Calculated properties

We ran DFT-PBEsol on Y8SnSb3Te4 (space group No. 166) and found that its heat of formation is -1.30 eV/atom.
When Mg2Cd4Te3Se3 (space group No. 1) is calculated with hybrid DFT (HSE06), the average distance from Se to its 4 nearest neighbors is 2.651 Å.
When the PdZnIn4(101) surface (space group No. 123) (14.8 Å slab) is calculated with r²SCAN+SOC, the work function Φ is 4.12 eV.
When SrZn2F6 (space group No. 12) is calculated with DFT (LDA), the electron effective mass is 0.52 m₀.
When a neutral vacancy on the Co sublattice (14-fold site) in Ti2Co4Al3 (space group No. 164) (36-atom supercell, elemental reference states) is calculated with SevenNet-0 (machine-learned potential), the formation enthalpy is 1.11 eV.
When La incorporated on the Nb sublattice in WC-type niobium nitride (space group No. 187) (substitution level 1/18) is calculated with hybrid DFT (HSE06) (remark: doubtful: it includes the strain energy of another functional's geometry), the substitution energy is 4.74 eV.
When Pb incorporated on the Al sublattice in LuAlO3 (LuAP) (space group No. 74) (substitution level 1/8) is calculated with MACE-MPA-0 (machine-learned potential), the substitution energy is 8.75 eV.
We ran DFT-PBEsol on Co incorporated on the Sn sublattice in A15 Ta3Sn (12.5% Co substitution) and found that its DOS within ~0.4 eV of EF is 1.028 states/eV per atom.
When Sn substituting for P in MgZnSi2P4 (space group I-4) (1 in 16) is calculated with BEEF-vdW (remark: doubtful: it includes the strain energy of another functional's geometry), the substitution energy is 2.37 eV.
We ran HISS on Ta6PdRhPt4 (space group No. 139) and found that its atomic volume is 15.8 Å3/atom.
When the FeRh2Co(100) surface (space group No. 119) (7.3 Å slab) is calculated with hybrid DFT (HSE06) (remark: doubtful: it includes the strain energy of another functional's geometry), the specific surface energy is 2.04 J/m^2.
We ran HSEsol+SOC on Ca6SnSiNF (space group No. 216) and found that its optical transition energy (median) is 2.719 eV.